Computed values

orthorhombic Cu₂Pt in No. 63
functional: GGA-PBEsol
ρ(300 K): 3.5 μΩ-cm

monoclinic Cs₂Al₂As₂S in No. 12
functional: PBEsol+D3(BJ)
atomic volume: 27.3 Å3/atom